Simulation summary

Formula	Symmetry	Case	Method	PBEsol energy relative to the lower-energy structure in its trial report [meV per atom]
Al1 Mn1 Zr1	Imma	compare: structure	PBEsol against the same structure relaxed again	19
rhodium ditelluride (RhTe2)	Pa-3	compare: structure	PBEsol against the same structure relaxed again	7